Crystal & Symmetry & Functional & Result & experimental value \\
\hline
tin diselenide & I-42d & HSE06 hybrid DFT & computed min. direct gap 2.00 eV; computed SOC-corrected band gap 1.90 eV; computed lowest direct energy gap with spin–orbit effects 1.90 eV & SnSe2 (CdI2 type (C6), P-3m1): smallest direct gap = 1.62 eV (direct transition, optical absorption); SnSe2 (P-3m1): band gap = 1.02 eV \\
ordered Hf0.5Zr0.5NI & Pmm2 & r²SCAN+rVV10 & hole mass along the a-axis 0.18 mₑ; effective mass of holes in the c direction 1.4 mₑ; b-axis hole effective mass 1.8 mₑ & - \\
Ba5Zn & C2/m & r2SCAN meta-GGA & number of electrons in occupied 5p states per Ba atom 6.0; band center ε_5p − EF of occupied Ba states -14.59 eV; number of electrons in occupied 3d states per Zn atom 10; band center ε_3d − EF of occupied Zn states -7.07 eV & - \\
F7In3Se & P3m1 & r²SCAN+rVV10 shifted to the HSE06 gap & long-wavelength refractive index 1.60; high-frequency dielectric constant 2.56; refractive index at a wavelength of 589 nm 1.63; Δn(λ → ∞) 0.003; double refraction for 589 nm light 0.009; Abbe's number 25 & - \\
Ge2Pt7Ti & I4/mmm & r2SCAN meta-GGA & DOS at EF with SOC 0.35 per eV per atom & - \\
As2Ba3P4Sr3 & P-62m & r²SCAN+SOC & valence-band spin splitting Δv 0.00 meV; linear-in-k valence-band spin-splitting parameter 0.14 eV Å; SOC-induced conduction-band spin splitting 0.00 meV & - \\
La3Pd2Ru & Cmmm & r2SCAN meta-GGA & main component Vzz of the EFG tensor at Ru -2.04 ×10²¹ V/m²; electric field gradient asymmetry η at the ruthenium nucleus 0.71; Ru quadrupolar coupling magnitude 22.7 MHz; maximum ruthenium nuclear quadrupole resonance (NQR) frequency 6.31 MHz & - \\
Pt2SrZn2 & I4/mmm & r2SCAN meta-GGA & main component Vzz of the EFG tensor at Sr -5.65 ×10²¹ V/m²; electric field gradient asymmetry η at the strontium nucleus 0.00; Sr quadrupolar coupling magnitude 41.7 MHz; maximum strontium nuclear quadrupole resonance (NQR) frequency 6.95 MHz; main component Vzz of the EFG tensor at Zn -3.16 ×10²¹ V/m²; electric field gradient asymmetry η at the zinc nucleus 0.00 & - \\
AuMgZn4 & Cmcm & r2SCAN meta-GGA & volume-normalised absorption cross-section of a small spherical particle in water over 400–700 nm 8.3 μm²/μm³; volume-normalised absorption cross-section of a small spherical particle in water over 700–1350 nm 2.1 μm²/μm³ & - \\
C10H7BrN2O2 & P-1 & HSE06 hybrid DFT & computed min. direct gap 2.25 eV; computed SOC-corrected band gap 2.24 eV & - \\
Ce3Se8Tl3Zr & R-3m & r²SCAN+rVV10 & NN Zr–Se separation 2.73 Å; NN Ce–Se separation 2.95 Å; NN Tl–Se separation 3.28 Å & - \\
Li2PuS4Tl2 & C2/m & r²SCAN shifted to the HSE06 gap & n at 589 nm along the indicatrix axis 10° from the crystallographic c axis 2.83; index of refraction along b at a wavelength of 589 nm 3.16; index of refraction at 589 nm approximately perpendicular to the bc-plane 3.10 & - \\
TiW2Cr & F-43m & r2SCAN meta-GGA & electronic density of states at the Fermi level N(EF) 0.88 per eV per atom & - \\
Nb4N5 & I4/m & r2SCAN meta-GGA & free-carrier plasma energy without interband screening 5.05 eV; minimum unscreened plasma energy over polarizations 2.90 eV; energy of the lowest plasmon mode 15.50 eV; onset of interband transitions 0.62 eV; −ε1/ε2 at 633 nm 0.27; solar-weighted absorptance of an optically thick sample 39 % & - \\
InMn2Na3Se6 & C2/m & r2SCAN meta-GGA & ΔEf -1.0 eV per atom & - \\
Au4BaCa2La & R-3m & r2SCAN meta-GGA & electronic density of states at the Fermi level N(EF) 0.56 per eV per atom & - \\
C16H16BrNO & P2_1 & r²SCAN+rVV10 & number of electrons in occupied 2p states per C atom 2.8; occupied C 2p band center relative to the valence band maximum -4.63 eV; number of electrons in occupied 1s states per H atom 0.7; occupied H 1s band center relative to the valence band maximum -5.46 eV; number of electrons in occupied 2p states per O atom 4.7; occupied O 2p band center relative to the valence band maximum -3.30 eV & - \\
BaSrCrAmO6 & C2/c & r²SCAN+U & electron effective mass me* along the a direction 1.6 mₑ; electron effective mass along [001] 1.8 mₑ; me*[010] 9.8 mₑ & - \\
BiIn2O8Ta & Cmmm & r2SCAN meta-GGA & V/N 13 A^3/atom & - \\
BBi2Ti6 & P-62m & r2SCAN meta-GGA & NN Ti–B separation 2.37 Å; NN Ti–Bi separation 2.88 Å & - \\
CuInSe4Sn & I-4 & r²SCAN+rVV10 & average Bader volume of Cu 15.4 Å³; average Bader volume of In 20.8 Å³; average Bader volume of Sn 21.4 Å³; average Bader volume of Se 31.7 Å³ & - \\
Pd4SbSc & C2/m & r2SCAN meta-GGA & number of electrons in occupied 3d states per Sc atom 1.7; band center ε_3d − EF of occupied Sc states -2.73 eV; number of electrons in occupied 4d states per Pd atom 9.4; band center ε_4d − EF of occupied Pd states -3.00 eV; number of electrons in occupied 5s states per Sb atom 1.5; band center ε_5s − EF of occupied Sb states -10.37 eV & - \\
BiNaSr & P-62m & r²SCAN+rVV10 & main component Vzz of the EFG tensor at Na -0.33 ×10²¹ V/m²; electric field gradient asymmetry η at the sodium nucleus 0.62; Na quadrupolar coupling magnitude 0.835 MHz; maximum sodium nuclear quadrupole resonance (NQR) frequency 0.443 MHz; main component Vzz of the EFG tensor at Sr 4.26 ×10²¹ V/m²; electric field gradient asymmetry η at the strontium nucleus 0.11 & - \\
AgAl5Te8 & P-42m & r²SCAN+SOC & valence-band spin splitting Δv 0.00 meV; linear-in-k valence-band spin-splitting parameter 0.06 eV Å; SOC-induced conduction-band spin splitting 0.00 meV & - \\